First-principles data

crystal, case, functional, remark, result
"H/Ru(0001) (1 ML, fcc hollow)", "O atom (in a molecule with no bond to the surface; bonded to C) of intact adsorbed benzaldehyde, coverage 0.99 per nm²", r2SCAN+rVV10, -, d_O-C 1.21 Å; perpendicular height above the outermost heavy atom of the adsorbate-free substrate 3.6 Å
a-Al₂O₃ with OH coverage of 7.2 nm⁻², "O atom (bonded to C and Si; one of 3 alike) of intact adsorbed Si(OEt)4, coverage 0.45 per nm²", r2SCAN+rVV10, "one small patch, and a learned potential made the glass; the surface is metastable, as it has a lower form", d_O-C 1.42 Å; d_O-Si 1.62 Å; perpendicular height above the outermost heavy atom of the adsorbate-free substrate 2.3 Å
bare monoclinic ZrO2(001), "O atom (in C2H5O; bonded to C, and to Zr of the surface; accepting an H bond from O) of reacted EtOH (split into C2H5O (on Zr) and H (on O)), coverage 0.93 per nm²", r2SCAN+rVV10, "the surface is metastable, as it has a lower form; other products may be lower", "d_O-C 1.42 Å; O–Zr bond length to the surface 1.97 Å; H-bond distance as acceptor, measured to the H on the donor O 1.98 Å; perpendicular height above the outermost heavy atom of the adsorbate-free substrate 0.6 Å"